Calculated properties

formula & symmetry & system & functional & average outward displacement of the defect's nearest neighbors [angstrom] & maximum host-atom displacement [angstrom] \\
\hline
monoclinic Ga$_7$P$_2$As$_5$ & No. 8 & neutral As-on-P antisite defect (site 2 of 2), 28-atom supercell & r2SCAN meta-GGA & 0.060 & 0.064 \\
hexagonal SrRuGe$_3$ & No. 194 & neutral Ge vacancy, 30-atom supercell & r2SCAN meta-GGA & 0.188 & 0.246 \\
monoclinic Ga$_5$Al$_2$P$_7$ & No. 8 & neutral Ga-on-P antisite defect (site 4 of 7), 42-atom supercell & r2SCAN meta-GGA & 0.086 & 0.120 \\
trigonal Cd$_7$ZnSe$_5$Te$_3$ & No. 156 & neutral Cd vacancy (site 5 of 7), 48-atom supercell & r2SCAN meta-GGA & -0.158 & 0.319 \\
Fe3PtPdNi7 & Pmm2 & neutral Pt vacancy, 48-atom cell & r2SCAN meta-GGA & -0.070 & 0.126 \\
InAl3P3As & Pmm2 & neutral P vacancy (site 3 of 3), 64-atom cell & r2SCAN meta-GGA & -0.150 & 0.190 \\
rhombohedral BiSb$_2$Te$_4$ & No. 166 & neutral Sb-on-Te antisite defect (3-fold site), 28-atom supercell & r2SCAN+D3(BJ) & -0.126 & 0.134 \\
tetragonal Zr$_3$Te$_2$ & No. 139 & neutral Zr vacancy (13-fold site), 25-atom supercell & r2SCAN+D3(BJ) & -0.042 & 0.248 \\
tetragonal RhCo$_4$Ga$_5$ & No. 123 & neutral Rh vacancy, 40-atom supercell & r2SCAN meta-GGA & -0.026 & 0.054 \\
TiTaNb2C3 & R3m & neutral Ti vacancy, 28-atom cell & r2SCAN meta-GGA & 0.071 & 0.105 \\
BeCdSe2 & I-42d & neutral Be vacancy, 32-atom cell & r2SCAN meta-GGA & 0.018 & 0.080 \\
tetragonal ZrIrIn$_5$ & No. 123 & neutral In vacancy (12-fold site), 28-atom supercell & r2SCAN meta-GGA & -0.065 & 0.153 \\
monoclinic ZrPtSSe$_3$ & No. 6 & neutral S-on-Pt antisite defect, 24-atom supercell & r2SCAN+D3(BJ) & 0.059 & 0.110 \\
monoclinic Mg$_2$Au$_4$Sn & No. 12 & neutral Au vacancy (next to 8 Au and 6 Mg), 42-atom supercell & r2SCAN meta-GGA & -0.107 & 0.699 \\
orthorhombic PdAu$_4$In$_2$ & No. 65 & neutral In-on-Au antisite defect (site 2 of 2), 28-atom supercell & r2SCAN meta-GGA & 0.017 & 0.137 \\
monoclinic CuGa$_5$Te$_8$ & No. 5 & neutral Ga vacancy (site 3 of 4), 42-atom supercell & r2SCAN meta-GGA & -0.136 & 0.183 \\
monoclinic TaWMo$_2$S$_8$ & No. 6 & neutral W-on-Mo antisite defect (site 2 of 2), 24-atom supercell & r2SCAN+D3(BJ) & -0.003 & 0.006 \\
TiNb5Mo6 & Immm & neutral Nb vacancy (site 2 of 3), 24-atom cell & r2SCAN meta-GGA & -0.046 & 0.051 \\
orthorhombic Si$_3$C$_2$Ge & No. 21 & neutral Ge-on-Si antisite defect (next to 3 C and 1 Ge), 24-atom supercell & DFT (PBEsol) & 0.072 & 0.085 \\
Ge6Si5C3 & Cm & neutral C-on-Ge antisite (site 3 of 6), 28-atom cell & r2SCAN meta-GGA & -0.366 & 0.409 \\
hexagonal YPd$_3$Al$_2$ & No. 194 & neutral Pd vacancy (4-fold site), 36-atom supercell & r2SCAN meta-GGA & -0.028 & 0.244 \\
rhombohedral InGa$_3$ScAlN$_6$ & No. 146 & neutral N vacancy (next to 3 Ga and 1 Sc), 24-atom supercell & r2SCAN meta-GGA & -0.091 & 0.226 \\
monoclinic SrMoGeO$_5$ & No. 15 & neutral Ge vacancy, 32-atom supercell & r2SCAN meta-GGA & 0.201 & 0.253 \\
orthorhombic MoPd$_2$Ge$_3$ & No. 26 & neutral Pd-on-Ge antisite defect (next to 2 Ge, 1 Mo and 5 Pd), 24-atom supercell & r2SCAN meta-GGA & 0.053 & 0.200 \\